First-principles data

With DFT (PBEsol), we obtain for the BaCoO8Te2(100) surface (space group C2/m) (d_slab = 4.2 Å) a work function φ of 6.09 eV. Calculations on the PdPt2Ti2(100) surface (space group P4/mbm) (d_slab = 3.6 Å) with DFT (PBEsol) yield a DOS within ~0.2 eV of EF of 1.520 states/eV per atom. With HISS+SOC, we obtain for a neutral vacant Si site (site 3 of 3) in a sheet of AsSi (supercell size: 36 atoms) a theoretical max. energy gap near EF of 1.091 eV and a theoretical energy separation between the highest filled and lowest empty states of 0.895 eV. With DFT (PBEsol), we obtain for the Mn2Zn5(100) surface (space group C2/c) (d_slab = 11.7 Å) (remark: not the ground state) a work function φ of 4.28 eV. With AM05, we obtain for a neutral O interstitial in RuCuZn2 (space group C2/m) (36-atom cell, from the pure elements) (remark: doubtful: it includes the strain energy of another functional's geometry) an E_f of -0.41 eV. Calculations on substitutional Sn in Pt (space group Fm-3m) (1/27 substitution) with DFT (PBEsol) (remark: doubtful) yield an energy of substitution of -1.44 eV. With RS-DDH, we obtain for AgCdF6La (space group P-6) a theoretical band-gap energy of 5.80 eV. With r2SCAN+SOC, we obtain for Pt5Rh6Ta (space group Cmmm) a DOS within ~0.4 eV of EF of 1.054 states/eV per atom. With PET-OMat-S (machine-learned potential), we obtain for the CrRh3(311) surface (space group Pm-3m) (d_slab = 4.5 Å) a surface energy of 2.43 J/m². With DFT (PBEsol), we obtain for Pb substituting for Si in Ni2NpSi2 (space group I4/mmm) (1/16 substitution) (remark: doubtful) a DOS within ~0.4 eV of EF of 1.692 states/eV per atom, a spin polarization near EF of -0.44 % and a total magnetic moment per cell of 0.511 μB. With PET-OMat-S (machine-learned potential), we obtain for a neutral N interstitial in Pt5TlP (space group P4/mmm) (28-atom cell, from the pure elements) an E_f of 2.43 eV. With DFT (PBEsol), we obtain for BaLaSi2Zn2 (space group P-3m1) a min. optical phonon freq. at Γ (imag. as negative) of 72.92 cm^-1.